Crystal, Symmetry, Method, Remark, Result
Au2Ir2Rh3RuMg8, Pm, r2SCAN, -, mean distance from Rh to its 8 nearest neighbours 2.702 Å; mean distance from Ru to its 8 nearest neighbours 2.706 Å
Ga2RhRu2Mn, C2/m, r2SCAN, not the ground state, mean distance from Rh to its 8 nearest neighbours 2.610 Å; mean distance from Ru to its 8 nearest neighbours 2.592 Å
Sc2Co3RhSn2, Fmmm, r2SCAN, -, mean distance from Rh to its 8 nearest neighbours 2.722 Å
RhCoRu6Sc8, Cmmm, r2SCAN, -, mean distance from Rh to its 8 nearest neighbours 2.778 Å